We ran PET-OMat-S (machine-learned potential) on TiVO₄ in Cmmm, no. 65 and found that its volume is 10.5 Å³ per atom.
We ran EDIP (force field) on 8H-SiC ((101̄0)-plane biaxial strain: -0.8%) and found that its strain energy E_s is 2.054 meV/atom and its avg. in-plane stress (+ = tension) is -4.003 GPa.